Q: What does GGA-PBE give for Co4Ta2Nb2Si7 (I4/mmm)?
A: The magnetic moment is 0.00 μ_B/atom.

Task: estimate the r²SCAN result for MnSe (P63/mmc) (+0.5% uniaxial strain along [0001]) (remark: without LO-TO splitting).
Answer: maximum zone-center phonon frequency (no LO-TO splitting) 217 cm-1